{"compound": "C12H19NOZn", "space_group": "P-1, no. 2", "method": "r2SCAN+rVV10", "bulk modulus [GPa]": 12}
{"compound": "alpha-eucryptite (LiAlSiO4)", "method": "r²SCAN", "bulk modulus [GPa]": 99}
{"compound": "MgCd3Se4", "space_group": "P-43m", "method": "r2SCAN+rVV10", "bulk modulus [GPa]": 53}
{"compound": "K2ReF6", "space_group": "P-3m1, no. 164", "method": "r²SCAN", "bulk modulus [GPa]": 34}
{"compound": "V11Co", "space_group": "Immm", "method": "r²SCAN", "bulk modulus [GPa]": 188}
{"compound": "C10H8F3NO", "space_group": "P-1", "method": "r2SCAN+rVV10", "bulk modulus [GPa]": 12}
{"compound": "Hf5MnRh4", "space_group": "P4/mmm, no. 123", "method": "r²SCAN", "bulk modulus [GPa]": 187}
{"compound": "Heusler YCu2In", "space_group": "Fm-3m", "method": "r²SCAN", "bulk modulus [GPa]": 94}
{"compound": "Sr2LaCu6", "space_group": "P6/mmm, no. 191", "method": "r²SCAN", "bulk modulus [GPa]": 57}
{"compound": "RbBa2P5O15", "space_group": "Pc, no. 7", "method": "r²SCAN", "bulk modulus [GPa]": 42}
{"compound": "Sc2GeTe", "space_group": "P63/mmc", "method": "r²SCAN", "bulk modulus [GPa]": 73}
{"compound": "CuAu-type CuInSe2", "method": "r2SCAN+rVV10", "bulk modulus [GPa]": 65, "observed": "CuInSe2 (I-42d): bulk modulus = 75 GPa"}
{"compound": "Al5C3N", "space_group": "P63mc, no. 186", "method": "r²SCAN", "bulk modulus [GPa]": 176}
{"compound": "Pd8Te", "space_group": "I4/mmm, no. 139", "method": "r²SCAN", "bulk modulus [GPa]": 170}
{"compound": "Ca2Zn3AlGe4", "space_group": "P-4m2, no. 115", "method": "r²SCAN", "bulk modulus [GPa]": 68}
{"compound": "Mg14AgAl", "space_group": "P4/mmm", "method": "r²SCAN", "bulk modulus [GPa]": 44}